{"compound": "monoclinic (P21/c) Hf0.5Zr0.5O2", "system": "clamped to the polar phase's (101) plane at -3% biaxial strain, in its own lowest orientation, one quasi-random Hf16Zr16O64 cell", "method": "r²SCAN", "remark": "not checked against measurements; the monoclinic phase is strongly distorted", "energy relative to the polar orthorhombic Pca2_1 film [meV per formula unit]": -23.0}
{"compound": "antipolar Pbca phase of HfO2 with uncompensated oxygen vacancies at 3.12% of the oxygen sites", "system": "clamped to the polar phase's (001) plane at +2% biaxial strain, in its own lowest orientation, Hf32O62 cell", "method": "HSE06 on r²SCAN+rVV10 geometries", "remark": "not checked against measurements", "energy relative to the polar orthorhombic Pca2_1 film [meV per formula unit]": -13.6}
{"compound": "antipolar orthorhombic (Pbca) ZrO2 with Nd on 6.25% of the cation sites and compensating vacancies on 1.56% of the O sites", "system": "clamped to the polar phase's (111) plane at -2% biaxial strain, in its own lowest orientation, one quasi-random Zr30Nd2O63 cell", "method": "PBEsol", "remark": "not checked against measurements", "energy relative to the polar orthorhombic Pca2_1 film [meV per formula unit]": -2.1}
{"compound": "polar orthorhombic (Pca21) ZrO2", "system": "clamped to the polar phase's (101) plane at -1% biaxial strain, in its own lowest orientation", "method": "HSE06 on r²SCAN+rVV10 geometries", "remark": "not checked against measurements", "energy relative to the polar orthorhombic Pca2_1 film [meV per formula unit]": 0.0}
{"compound": "monoclinic (P21/c) HfO2 with Gd on 6.25% of the cation sites and compensating vacancies on 1.56% of the O sites", "system": "clamped to the polar phase's (001) plane at +3% biaxial strain, in its own lowest orientation, one quasi-random Hf30Gd2O63 cell", "method": "r²SCAN+rVV10", "remark": "not checked against measurements", "energy relative to the polar orthorhombic Pca2_1 film [meV per formula unit]": -95.5}
{"compound": "antipolar Pbca-ZrO2 with 3.12% of the host cations replaced by zinc and 1.56% of the oxygen sites left vacant to compensate", "system": "clamped to the polar phase's (001) plane at -2% biaxial strain, in its own lowest orientation, one quasi-random Zr31ZnO63 cell", "method": "r²SCAN", "remark": "not checked against measurements", "energy relative to the polar orthorhombic Pca2_1 film [meV per formula unit]": -34.1}
{"compound": "antipolar orthorhombic (Pbca) ZrO2 with Ga on 6.25% of the cation sites and compensating vacancies on 1.56% of the O sites", "system": "clamped to the polar phase's (111) plane at 0% biaxial strain, in its own lowest orientation, one quasi-random Zr30Ga2O63 cell", "method": "r²SCAN", "remark": "not checked against measurements", "energy relative to the polar orthorhombic Pca2_1 film [meV per formula unit]": 8.1}
{"compound": "polar orthorhombic (Pca21) Hf0.5Zr0.5O2 with N on 3.12% of the anion sites and compensating vacancies on 1.56% of the O sites", "system": "clamped to the polar phase's (001) plane at -2% biaxial strain, in its own lowest orientation, one quasi-random Hf16Zr16O61N2 cell", "method": "LDA", "remark": "not checked against measurements", "energy relative to the polar orthorhombic Pca2_1 film [meV per formula unit]": -27.0}
{"compound": "antipolar Pbca-HfO2 with 12.5% of the host cations replaced by gadolinium and 3.12% of the oxygen sites left vacant to compensate", "system": "clamped to the polar phase's (001) plane at -2% biaxial strain, in its own lowest orientation, one quasi-random Hf28Gd4O62 cell", "method": "PBEsol", "remark": "not checked against measurements", "energy relative to the polar orthorhombic Pca2_1 film [meV per formula unit]": -31.2}
{"compound": "yttrium- and niobium-codoped HfO2, space group Pbcn (No. 60), cation-site fractions 6.25% Y and 6.25% Nb", "system": "clamped to the polar phase's (001) plane at -2% biaxial strain, in its own lowest orientation, one quasi-random Hf28Y2Nb2O64 cell", "method": "r²SCAN+rVV10", "remark": "not checked against measurements", "energy relative to the polar orthorhombic Pca2_1 film [meV per formula unit]": 27.5}
{"compound": "Hf0.5Zr0.5O2 in the tetragonal P42/nmc structure with Be replacing 3.12% of the cations, charge-balanced by vacancies on 1.56% of the O sites", "system": "clamped to the polar phase's (001) plane at -2% biaxial strain, in its own lowest orientation, one quasi-random Zr16Hf15BeO63 cell", "method": "HSE06 on r²SCAN+rVV10 geometries", "remark": "the same calculation in r2SCAN+rVV10 missed its lab check", "energy relative to the polar orthorhombic Pca2_1 film [meV per formula unit]": 13.7}
{"compound": "polar orthorhombic ZrO2 (space group 29) with cation-site La at 6.25% and compensating O vacancies on 1.56% of the O sublattice", "system": "clamped to the polar phase's (111) plane at -1% biaxial strain, in its own lowest orientation, one quasi-random Zr30La2O63 cell", "method": "r²SCAN+rVV10", "remark": "not checked against measurements", "energy relative to the polar orthorhombic Pca2_1 film [meV per formula unit]": 0.0}